Computed values

Formula	Symmetry	Functional	Drude plasma frequency [eV]	v$_F$,rms [×10⁵ m/s]	ρλ [×10⁻¹⁶ Ω m²]	Minimum plasma frequency [eV]	Plasma frequency along the direction where it is highest [eV]	Resistivity × MFP along the best axis [×10⁻¹⁶ Ω m²]
Ni$_6$Cu$_3$Al	P2$_1$/m, #11	DFT (r2SCAN)	4.11	3.02	12.0	3.74	4.35	10.1
RhPd14Ga	Amm2	DFT (r2SCAN)	3.87	2.69	11.0	2.93	4.30	9.02